orthorhombic CsK2CdF5 (space group Immm, No. 71) was studied in r²SCAN (remark: doubtful), where its hole effective mass (harmonic mean over directions) equals 1.920 m_e.
Within BEEF-vdW, monoclinic MnGa2O4 (space group C2/m, No. 12) (remark: not the ground state; doubtful) is found to have a hole effective mass (harmonic mean over directions) of 1.554 m_e.
rhombohedral Ca3SiN3 (space group R-3, No. 148) was studied in r²SCAN, where its hole effective mass (harmonic mean over directions) equals 1.003 m_e, its Voigt–Reuss–Hill shear modulus equals 61.64 GPa, its polycrystalline Young's modulus (Hill) equals 151.1 GPa, its c11 equals 183.9 GPa, its c12 equals 51.49 GPa and its c13 equals 54.22 GPa.
ScZrTaO6 (space group P42nm) was studied in GGA-PBEsol, where its hole effective mass (harmonic mean over directions) equals 2.048 m_e, its Voigt–Reuss–Hill shear modulus equals 96.38 GPa, its polycrystalline Young's modulus (Hill) equals 250.7 GPa, its c11 equals 260.7 GPa and its c12 equals 183.2 GPa.
Within PBEsol+U, BeZn4S5 (space group I-4m2) is found to have a hole effective mass (harmonic mean over directions) of 0.452 m_e.
CsBrF6 (space group R-3m) was studied in HSE (remark: doubtful), where its hole effective mass (harmonic mean over directions) equals 3.725 m_e.
Within r2SCAN+SOC, orthorhombic Ti3Pt3Ge2Si (space group Imm2, No. 44) is found to have a hole effective mass (harmonic mean over directions) of 0.642 m_e.
Within HSE, monoclinic Ge8Sn4SeSTe10 (space group Cm, No. 8) (remark: doubtful: the cells may differ in a second way, such as a distortion that only some of them made, so their differences needn't come from the stated change) is found to have a hole effective mass (harmonic mean over directions) of 0.722 m_e.
Within GGA-PBEsol, rhombohedral MgPdO3 (space group R-3, No. 148) is found to have a hole effective mass (harmonic mean over directions) of 2.975 m_e, a Voigt–Reuss–Hill shear modulus of 74.86 GPa, a polycrystalline Young's modulus (Hill) of 195.8 GPa, a c11 of 286.6 GPa, a c12 of 134.1 GPa and a c13 of 119.8 GPa.
tetragonal AgZnPS4 (space group I-4, No. 82) was studied in GGA-PBEsol, where its hole effective mass (harmonic mean over directions) equals 0.725 m_e, its Voigt–Reuss–Hill shear modulus equals 17.68 GPa, its polycrystalline Young's modulus (Hill) equals 46.35 GPa, its c11 equals 57.94 GPa, its c12 equals 23.32 GPa and its c13 equals 37.22 GPa.
A 2D sheet of monoclinic CuSO4 (space group P2_1/m, No. 11) (1-layer-thick film) was studied in HSE06+D3(BJ) (remark: not the ground state; doubtful), where its hole effective mass (harmonic mean over directions) equals 2.263 m_e.
Within rSCAN, monoclinic CuAlSTe (space group Cc, No. 9) is found to have a hole effective mass (harmonic mean over directions) of 0.443 m_e.
Within r²SCAN, Mg7HgS2Te6 (space group Pm) is found to have a hole effective mass (harmonic mean over directions) of 0.430 m_e and an excess enthalpy over a mechanical mixture of R3m Mg4STe3 and R3m Hg4STe3 of -9.202 meV per atom.
monoclinic La6AgAuO12 (space group C2/m, No. 12) was studied in r²SCAN (remark: doubtful), where its hole effective mass (harmonic mean over directions) equals 2.078 m_e.
monoclinic AuAlS2 (space group P2/c, No. 13) was studied in r2SCAN+rVV10, where its hole effective mass (harmonic mean over directions) equals 0.363 m_e.
monoclinic ordered In0.25Al0.5Ga0.25P0.75As0.25 (space group Pm, No. 6) was studied in HSE12, where its hole effective mass (harmonic mean over directions) equals 0.344 m_e.